Al-vacancy defect near the interface of pseudomorphically strained Al0.25Ga0.75N on GaN(0001), 6.1 Å into the Al0.25Ga0.75N from interface 2, the N face, (000-1), of GaN against Al0.25Ga0.75N, at a site bonded to 4 N by r2SCAN (remark: one site in one model; a metastable level in HSE06; the defect moves or rebonds away from this site; the same calculation in HSE06 missed its lab check) -> transition level above valence band of GaN (+3/+2) 0.36 eV
N vacancy close to the GaN(1-100)/SiO2 interface, 0.5 Å into the GaN from interface 1, at a site bonded to 3 Ga + 1 Si by HSE06 (remark: one site in one model; a metastable level; includes a wider rearrangement of the stack; this method missed its lab check) -> transition level above valence band of GaN (+2/+1) 1.34 eV, transition level below conduction band of GaN (+2/+1) 1.87 eV, transition level above valence band of amorphous SiO2 (+2/+1) 2.23 eV, transition level below conduction band of amorphous SiO2 (+2/+1) 5.24 eV
gallium vacancy near the interface of Al2SiO5 with the (0001) surface of GaN, 4.1 Å into the GaN from interface 2, the N face, (000-1), of GaN against Al2SiO5, at a site bonded to 4 N by r2SCAN (remark: one site in one model; a nearby site is lower; a lower state of another sort isn't counted; the same calculation in HSE06 missed its lab check) -> transition level above valence band of GaN (-2/-3) 1.81 eV
missing nitrogen atom with 2 added hydrogen atoms near the interface of Si3N4 with the polar faces of GaN, 1.4 Å into the amorphous Si3N4 from interface 2, the N face, (000-1), of GaN against Si3N4 by r2SCAN (remark: one site in one model; the passivant doesn't stay bonded at the defect; the same calculation in HSE06 missed its lab check) -> transition level above valence band of GaN (+3/+1) 1.06 eV
O vacancy with 2 N in place of 2 O beside it near the interface of Al2O3 on GaN(0001), 0.8 Å into the amorphous Al2O3 from interface 1, the Ga face, (0001), of GaN against Al2O3 by r2SCAN (remark: one site in one model; the glass itself may hold the carrier; involves a charge at which two N have bonded as N2 or its anion; the defect moves or rebonds away from this site; includes a wider rearrangement of the stack; the same calculation in HSE06 missed its lab check) -> transition level above valence band of GaN (+4/+3) 0.46 eV, transition level above valence band of GaN (+3/0) 0.55 eV